Calculated properties

Task: estimate the HSE06 (partly with r²SCAN force constants) + T-matrix and Boltzmann transport result for a K atom occupying a C lattice site in 4H-SiC (polytype 4H, C h-site, defect charge +1, spin 2S = 2, no carrier-phonon scattering, N_def = 1×10²⁰ cm⁻³, orientational average) (remark: the same calculation in r2SCAN missed its lab check on dopants that give free carriers; leaves out scattering by the defect's spin or reorientation; from a small supercell, whose images affect the defect strongly).
Answer: lattice thermal conductivity at 300 K with defect scattering from the mass difference only 328 W/mK